DFT results

According to r²SCAN+rVV10, the (11-20) surface of Cd2MnTe3 (space group P3m1) has a surface energy of 0.41 J/m².

At the r2SCAN level, a U2Ca3Na6O12(021) slab (space group C2) (remark: may be polar) shows a surface energy of 0.86 J/m².

According to r2SCAN, a gamma-Ti3O5(11-2) slab (remark: perhaps lowered by a distortion) has a surface energy of 1.17 J/m².

At the r2SCAN level, an In2Sr3O5F2(103) slab (space group I4/mmm) (remark: perhaps lowered by a distortion) shows a surface energy of 0.82 J/m².

At the r²SCAN+rVV10 level, an InBi2Se4I(20-1) slab (space group C2/m) shows a surface energy of 0.33 J/m².

According to r2SCAN, a Nb4LaO6(001) slab (space group P4/mmm) has a surface energy of 1.17 J/m².

At the r2SCAN level, a CrMgO4(112) slab (space group Cmcm) (ISPIN = 1) shows a surface energy of 0.56 J/m².

According to r2SCAN, a GaMg2(11-20) slab (space group P-62c) has a surface energy of 0.83 J/m².

At the r2SCAN level, an Al2CoMn2B2(010) slab (space group Cmmm) shows a surface energy of 1.90 J/m².

According to r2SCAN, a Fe5GeB2(112) slab (space group I4/mcm) has a surface energy of 2.07 J/m².

According to r2SCAN, an Al2Nb3(107) slab (space group I4/mmm) has a surface energy of 2.09 J/m².

According to r2SCAN, a NbCoSr3O7(010) slab (space group Aea2) has a surface energy of 0.95 J/m².